DFT results

Task: estimate the r2SCAN on HSE06 geometries result for the H-vacancy pair (Hᵢ–Va_{Ga}) in zinc-blende GaP in F-43m, no. 216 (charge state -1, total spin 1/2, point group approx. Cs).
Answer: total spin-up minus spin-down population of the Ga atoms 0.07 electrons, total spin-up minus spin-down population of the H atoms 0.02 electrons and total spin-up minus spin-down population of the P atoms 0.91 electrons

Task: estimate the r2SCAN on HSE06 geometries result for Li on Ga's site next to Sn on Ga's site in wurtzite GaN in P63mc (charge 0, spin 1/2, about C1 symmetry).
Answer: total spin-up minus spin-down population of the Ga atoms -0.02 electrons, total spin-up minus spin-down population of the Li atoms 0.02 electrons, total spin-up minus spin-down population of the N atoms 1.00 electrons and total spin-up minus spin-down population of the Sn atoms 0.00 electrons

Q: What does DD-PBE0 on HSE06 geometries give for O-site Se (Se_{O}) in monoclinic Ga₂O₃ (+3 charge state, spin-1/2, at the O site with 3 Ga neighbors at an average distance of 1.91 Å, near-C1 symmetry) (remark: this charge is never the stable one)?
A: The total spin-up minus spin-down population of the Ga atoms is 0.03 electrons, the total spin-up minus spin-down population of the O atoms is 0.38 electrons and the total spin-up minus spin-down population of the Se atoms is 0.59 electrons.